Simulation summary

When ZnFeRhO4 (Imma) is calculated with r²SCAN+U, the largest atomic moment is 4.00 μB, the magnetisation is 0.00 T and the lead of parallel spins over the best other order is -6 meV per magnetic atom.
We ran Boltzmann equation in the hybrid HSE06 on wurtz-stannite GaCd<sub>2</sub>AgS<sub>4</sub> and found that its share of the lattice thermal conductivity that is tunnelling between modes at 300 K by the Boltzmann equation in HSE06 is 3.85 %, its ratio of the best direction's lattice thermal conductivity to the worst's at 300 K by the Boltzmann equation in HSE06 is 1.09, its lattice thermal conductivity in its worst direction at 300 K by the Boltzmann equation in HSE06 is 2.51 W/(m K), its mean width of the phonons, as a share of their frequency, in HSE06 at 300 K is 2.1 % and its mean lattice thermal conductivity at 300 K by the Boltzmann equation in HSE06 is 2.65 W/(m K).
When C15 Zn<sub>2</sub>Mg is calculated with r²SCAN, with independent particles, the film's extinction coefficient k at 193 nm is 1.79, the film's refractive index n at 193 nm is 0.24 and the thickness for an optical density of 3 at 193 nm is 68 nm.
We ran DFT (r2SCAN) on GaWTi<sub>2</sub> (P4/mmm, No. 123) and found that its bulk modulus is 160 GPa.